DFT results

methylated amorphous SiO$_2$ with 2.8 × 10¹⁴ Si-CH$_3$/cm² and 1.4 × 10¹⁴ OH/cm² (SiOCH model), reaction O-H* + Hf(MeCp)2Me2 → O-Hf(MeCp)2Me* + CH4 (Hf(MeCp)2Me2 = dimethylbis(methylcyclopentadienyl)hafnium), 1.45 nm² surface unit cell, gas-phase pressure of 10 Pa | transition-state theory on HSE06-D3(BJ)//r2SCAN+rVV10 (remark: r2SCAN+rVV10 missed its lab check on sticking probabilities; one patch of a glass that a learned potential made; the slab may have a lower form) | log10(net TOF / s⁻¹) at 150 °C, without competing reactions: 2.6 | log10(net TOF / s⁻¹) at 250 °C, without competing reactions: 1.6 | log10(net TOF / s⁻¹) at 350 °C, without competing reactions: 0.9 | log10(net TOF / s⁻¹) at 450 °C, without competing reactions: 0.5